With r2SCAN ΔSCF, we obtain for a Zn atom (neighbours O at 1.92, 2.01 and 2.01 Å; H at 1.66 Å; nearest metal Zn at 2.57 Å; 1.66 Å from the defect) at interstitial H (charge -1; as H on metal; nearest metals Zn at 1.7 Å, Zn at 1.8 Å, Zn at 2.4 Å, Zn at 2.6 Å and Zn at 2.6 Å) in amorphous phase of In-Ga-Zn-O with 1:1:4 cation stoichiometry (remark: not checked against measurements; a learned potential made the glass; usually not the lowest form at this charge; without the cell's charged background, about 0.2 eV higher per unit of positive charge) a core-level Zn 2p binding-energy shift (relative to its element's mean in the defect-free film) of 0.21 eV.

With DFT (r2SCAN), we obtain for polar orthorhombic (Pca21) Hf0.5Zr0.5O2 with Sm on 6.25% of the cation sites and compensating vacancies on 1.56% of the O sites (stress-free, one quasi-random Hf15Zr15Sm2O63 cell, uniform polarization reversal with oxygen crossing the cation planes, through Pbcm) (remark: not checked against measurements) a switching barrier of 151.0 meV per formula unit, an energy of the reversed state relative to the start, with the dopants left in place of 4.6 meV per formula unit and a spontaneous polarization (half the charge switched along c) of 67.3 μC/cm².

With hybrid DFT (HSE06), we obtain for Ge on Al's site in alpha-Al2O3 (R-3c) (charge 0, spin 1/2, about C3 symmetry, nucleus: O with 3 Al at 1.85 to 1.97 Å and 1 Ge at 2.12 Å, 2.12 Å from the atom with the most spin, mean of 3 alike) (remark: this charge is never the stable one) a principal ¹⁷O hyperfine value (smallest in size) of -43.9 MHz, a principal ¹⁷O hyperfine value (middle in size) of -43.9 MHz, a principal ¹⁷O hyperfine value (largest in size) of -74.2 MHz and a core-polarization part of the isotropic ¹⁷O hyperfine coupling of 7.43 MHz.

Calculations on the reaction Si-N + HF → Si-F + H-N of one molecule with one Si-N bond in glassy Si2N2O (at one 1.73 Å bond picked for a low transition state, with the attacked Si bonded to 3 O and 1 N, and the leaving N to 3 Si at angles of 116° and 123° to the bond, before the molecule comes) with r2SCAN+rVV10 (remark: a learned potential made the glass) yield a Bader charge of the attacked Si of 3.22 e and a Bader charge of the leaving N of -2.32 e.

Calculations on an O atom (bonded to 2 In and 1 Zn; 3.39 Å from the defect) at an O vacancy (charge 0; the missing O was bonded to 2 In and 1 Ga; nearest metals In at 1.7 Å, Ga at 1.7 Å, In at 1.8 Å, Zn at 3.4 Å and In at 3.8 Å) in amorphous InGaZnO4 of low density (4.75 g/cm³) with DFT (r2SCAN) (remark: such values missed their lab check; a learned potential made the glass) yield a quadrupole coupling C_Q of ¹⁷O of 5.40 MHz and a field-gradient asymmetry η of 0.21.

Calculations on vacancy-trapped bromine in W (#229) with PBEsol on rescaled r2SCAN geometries (remark: not checked against measurements; the small cell strains the interstitial, raising its energy) yield a log10 of the vacancies per host atom needed to trap half of the Br (100 °C) of -136.6, a log10 of the vacancies per host atom needed to trap half of the Br (400 °C) of -76.0 and a log10 of the vacancies per host atom needed to trap half of the Br (800 °C) of -47.9.

Calculations on a C atom (in C8H11O2Si; bonded to 3 H and O; one of 2 alike) of the adsorbed product of the step O-H* + SiPh(OMe)3 → O-SiPh(OMe)2* + MeOH on hydroxylated monoclinic HfO2(-111), with 2.3 terminal OH and 2.3 bridging OH per nm² (coverage 0.76 per nm²) with HSE06 ΔSCF on r2SCAN+rVV10 geometries (remark: not checked against measurements; the product may have lower forms) yield a core-level C 1s binding-energy shift (relative to C bonded to 3 H and O in gaseous SiPh(OMe)3) of -1.16 eV.

With r2SCAN+rVV10 on rescaled r2SCAN geometries, we obtain for N trapped at a vacancy in Pd (Fm-3m) (vacancies in equilibrium, under 1 bar each of NH3 and H2, if no compound forms) (remark: not checked against measurements; run without spin, though r2SCAN would give the crystal moments) a log10 of the solubility in N atoms per host atom (100 °C) of -36.5, a log10 of the solubility in N atoms per host atom (400 °C) of -19.3 and a log10 of the solubility in N atoms per host atom (800 °C) of -11.1.

With PBE0-D3(BJ) on r2SCAN+rVV10 geometries, we obtain for the reaction Si-C + HF → Si-F + H-C of one molecule with one Si-C bond in a-SiCN:H (21 at.% H, Si46N32C26H28) (for the bond with the lowest-energy transition state found) (remark: barely checked against measurements; the glass is a bond-switching model; this glass's gap and easiest reactions may be those of defects; probably about 0.2 eV too low, to judge by coupled cluster on molecules) an activation barrier (from the molecule's lowest state beside the bond) of 0.33 eV.

With PBEsol ΔSCF on r2SCAN+rVV10 geometries, we obtain for a surface Mo atom (bonded to 10 Mo, and to O of the adsorbate; 0.1 Å above the adsorbate-free surface's top heavy atom; one of 5 alike) beside reacted MeSO3H (split into CH3OS (on Mo), O (on Mo) and OH (on Mo)) on bare Mo(110) surface (θ = 0.89 nm⁻²) (remark: its lab check passed, but had no case like this; other products may be lower) a core-level Mo 3d5/2 binding energy (from the Fermi level, calibrated to one measured line) of 227.91 eV and a core-level Mo 3d5/2 binding-energy shift (relative to the substrate's own line) of 0.01 eV.

Calculations on MoO2Cl2 adsorbed on a full inhibitor layer of ethanol (bound by EtOH → C2H5O* + ½ H2; 5.4 per nm²) on pristine Co(0001) (cell footprint 1.47 nm²) with rev-vdW-DF2//r2SCAN+rVV10 (remark: not checked against measurements; it binds more strongly between the inhibitors; the adsorbed precursor is ionized, so this holds only at about one per cell) yield a molecular adsorption energy (negative if bound) of -0.69 eV.

With hybrid DFT (HSE06), we obtain for a Si dangling bond (backed by two Si and one O) near the interface of ZrO2/SiO2 on Si(001) (0.5 Å into the Si from interface 4, the lower (001) face of Si against SiO2) (remark: one site in one model; this method missed its lab check) an isotropic Si-29 hyperfine coupling of the atom with the most spin (charge state 0) of -443.5 MHz.

Calculations on the Ti adatom on Si/Ti-terminated FeB-type TiSi(010) (ideal cut) with DFT (r2SCAN) (remark: not checked against measurements; its lowest form is Ti on Si's site plus Si adatom; may not be converged with the cell's size; uses lower magnetic states in which it wasn't relaxed; this ideal face wouldn't be stable in equilibrium) yield a Vineyard attempt frequency (along [001]) of 76 THz and a magnitude of the saddle's imaginary frequency (along [001]) of 2.2 THz.

With r2SCAN + harmonic transition-state theory, we obtain for H_i diffusion in IrO2 (#136) (tunneling neglected, direction not specified) (remark: not checked against measurements) a ratio of deuterium's diffusivity to hydrogen's (100 °C) of 0.25, a ratio of deuterium's diffusivity to hydrogen's (400 °C) of 0.43 and a ratio of deuterium's diffusivity to hydrogen's (800 °C) of 0.56.

With transition-state theory on RPBE with r2SCAN+rVV10's prefactor, we obtain for an Cu adatom at a close-packed step on Cu(100) with Ge at alternate step-edge sites (remark: the same calculation in r2SCAN+rVV10 missed its lab check on barriers; the added element's arrangement is assumed) a rate per path of descending the step by a hop (25 °C) of 960 s⁻¹, a rate per path of descending the step by a hop (100 °C) of 83000 s⁻¹, a rate per path of descending the step by a hop (250 °C) of 1.3e+07 s⁻¹ and a rate per path of descending the step by a hop (400 °C) of 2.2e+08 s⁻¹.

With rev-vdW-DF2, we obtain for Al(CH3)2Br* → Al(CH3)2* + Br* on the Al-terminated Al3Ta(110) surface (remark: this method missed its lab check) an activation barrier from the adsorbed reactant of 0.36 eV and an energy of the transition state relative to the gas-phase reactant of -1.19 eV.

Calculations on the removal of one surface atom as TiCl3(g) on rearranged form of bare C54-TiSi2(001), after adsorbing 11.5 Cl per nm² (simulation cell with a 1.57 nm² cross-section parallel to the surface) with rev-vdW-DF2//r2SCAN+rVV10 (remark: not checked against measurements; a rebuilt layer, which a real surface needn't reach; an upper bound) yield a removal energy (at the easiest site found, with any ligands taken from the surface) of 2.09 eV.

Calculations on gaseous Sb(iPr)Cl2 (name: dichloro(isopropyl)antimony) with ωB97X-D3(BJ) yield a Hirshfeld charge on the Sb atom of 0.41 e, a Hirshfeld charge on the isopropyl ligand of -0.04 e and a Hirshfeld charge on each Cl atom of -0.19 e.

With DFT (r2SCAN), we obtain for TaN (#187) (WC-type phase, preloaded to 2 GPa in hydrostatic tension, then stretched along [0001], other stresses kept at their preload values, stress and strain measured from the preloaded state) (remark: past the first instability in r2SCAN) a shortest Ta-N distance (among the unstrained crystal's neighbours, at the highest stress) of 2.54 Å and a longest Ta-N distance (among the unstrained crystal's neighbours, at the highest stress) of 2.54 Å.

Calculations on an O atom (bonded to 1 In and 2 Ga at 1.84 to 2.15 Å) in amorphous In-Ga-Zn oxide (In:Ga:Zn = 2:2:1) (defect-free, quenched sample 1) with LAK on r2SCAN geometries (remark: such values missed their lab check; a learned potential made the glass) yield a quadrupole coupling C_Q of ¹⁷O of 6.20 MHz.

Calculations on C2H6(ads) on Ir(111) with rev-vdW-DF2 yield a longest C-H bond length within the adsorbate of 1.12 Å and a C-C bond length within the adsorbate of 1.52 Å.

Calculations on the reaction O-H* + SiH2(NEt2)2 → O-SiH2(NEt2)* + HNEt2 (SiH2(NEt2)2 = bis(diethylamino)silane) at a full inhibitor layer of (dimethylamino)trimethylsilane (bound by SiMe3(NMe2) + H* → SiC3H9* + C2H7N; 0.7 per nm²) on methyl-terminated amorphous SiO2 with residual OH (2.8 Si-CH3 and 1.4 OH per nm²), a model of SiOCH (cell footprint 1.45 nm²) with HSE06-D3(BJ)//r2SCAN+rVV10 (remark: not checked against measurements; a higher saddle may lie on the way; an unconfirmed saddle; one patch of a glass that a learned potential made; the slab may have a lower form) yield a transition-state energy (relative to the separated reactants) of 0.22 eV, an activation barrier (from the adsorbed state) of 1.09 eV and a shift of the transition-state energy by the inhibitor (inhibited less uninhibited surface, each at its best site) of 0.85 eV.

Calculations on a pair of neutral Zr and La atoms in vacuum (lowest-energy state found, classical scattering from the repulsive branch, as a function of c.m. collision energy) with scalar-relativistic PBE0 (remark: not checked against measurements) yield a momentum-transfer cross section (at 100 eV) of 5.52 Å², a momentum-transfer cross section (at 300 eV) of 3.53 Å², a momentum-transfer cross section (at 1000 eV) of 1.92 Å² and a momentum-transfer cross section (at 3000 eV) of 1.04 Å².

With ωB97M-V/SMD//B3LYP-D4, we obtain for the aqueous reaction SiF3-NHSiH3 + H3PO4 + H3O⁺ (Si–N cleavage, silicon nitride cluster model) (1 M pre-complexed etchant, +3 explicit H2O, associative route) (remark: this method missed its lab check) a Gibbs energy of the reactant complex relative to the separated reactants (25 °C) of 25.9 kJ/mol, a Gibbs energy of the first intermediate relative to the separated reactants (adduct, 25 °C) of 14.4 kJ/mol, a Gibbs energy of the second transition state relative to the separated reactants (H transfer, 25 °C) of 32.2 kJ/mol, a Gibbs energy of the second intermediate relative to the separated reactants (adduct, 25 °C) of -11.7 kJ/mol, a Gibbs energy of the third transition state relative to the separated reactants (Si-O forms and H transfer, 25 °C) of -3.3 kJ/mol and a Gibbs energy of the third intermediate relative to the separated reactants (adduct, 25 °C) of -40.2 kJ/mol.